r²SCAN run on MgRh/α-Ga2O3(0001) interface finished: interface energy = 0.31 J/m2
r²SCAN run on PdCu/O-terminated diamond(001) interface finished: interface energy = -0.04 J/m2
r²SCAN run on ScSe/Ga2AsSb(001) interface finished: interface energy = 0.04 J/m2
r²SCAN run on Cu3Se2/3C-SiC(001) interface finished: interface energy = 1.02 J/m2
r²SCAN run on Ca2In/GaN(10-10) interface finished: interface energy = 0.29 J/m2
r²SCAN run on ScNiGa2/AlN(0001) interface finished: interface energy = 0.96 J/m2
r²SCAN run on Ta2B/ZnO(0001) interface finished: interface energy = -1.04 J/m2
r²SCAN run on CaBi2/GaN(10-10) interface finished: interface energy = 0.67 J/m2
r²SCAN run on ScNiSi/AlGaN2(0001) interface finished: interface energy = 0.43 J/m2
r²SCAN run on Pd2Ge on β-Ga2O3(-201) finished: interface energy = 1.58 J/m2
r²SCAN run on Sc5Sn3/AlN(000-1) interface finished: interface energy = 1.63 J/m2
r²SCAN run on ScIr2 on H-terminated diamond(001) finished: interface energy = 1.82 J/m2
r²SCAN run on TaPt2/SiGe(001) interface finished: interface energy = 0.46 J/m2
r²SCAN run on LaTe on GaN(0001) finished: interface energy = 1.46 J/m2
r²SCAN run on Na/Si(111) interface finished: interface energy = 0.18 J/m2
r²SCAN run on Be/c-BN(001) interface finished: interface energy = 2.16 J/m2